With r2SCAN, we obtain for antimony-site arsenic (site 1 of 3) in Ga7P4Sb3 in No. 8 (1 out of 9) a substitution energy E_sub of -0.75 eV. With r2SCAN, we obtain for antimony-site tin in Pt7MgSb2P2 in No. 12 (1 out of 8) a substitution energy E_sub of 0.05 eV. Calculations on copper-site zinc in tetragonal CuSrO2 (1 out of 8) with PBEsol (remark: doubtful) yield a substitution energy E_sub of -1.13 eV. With HSE06, we obtain for titanium-site zirconium (14-fold site) in SnTi2 in No. 194 (1 out of 24) a substitution energy E_sub of -0.22 eV. With PBEsol, we obtain for bromine-site sulfur in Ba2F2BrI in No. 99 (1 out of 4) a substitution energy E_sub of 2.86 eV. Calculations on silicon-site arsenic in Ti6Ge2Si in No. 157 (1 out of 6) with r2SCAN yield a substitution energy E_sub of -0.72 eV. Calculations on Pd substituting for Co (site 2 of 4) in Zr3Co8In in P3m1 (1 in 24) with PBEsol yield a substitution energy E_sub of -0.18 eV. With MACE-MPA-0+D3(BJ) (machine-learned potential), we obtain for tellurium-site bromine (site 3 of 3) in ordered Mg0.5Zn0.5S0.625Te0.375 in No. 156 (1 out of 9) a substitution energy E_sub of -1.65 eV. With LDA, we obtain for chromium-site cadmium in CrNa3H6 in No. 148 (1 out of 7) (remark: doubtful: it includes the strain energy of another functional's geometry) a substitution energy E_sub of 2.38 eV. With PBEsol, we obtain for indium-site silicon in InCaB2O6 in No. 148 (1 out of 4) a substitution energy E_sub of -4.28 eV. Calculations on molybdenum-site tantalum (site 2 of 3) in Mo3S5Se in No. 156 (1 out of 12) with r2SCAN (remark: doubtful: it includes the strain energy of another functional's geometry) yield a substitution energy E_sub of -0.68 eV. Calculations on fluorine-site bromine in PbPdF6 in No. 148 (1 out of 24) with vdW-DF-cx (remark: doubtful: it includes the strain energy of another functional's geometry) yield a substitution energy E_sub of 1.60 eV.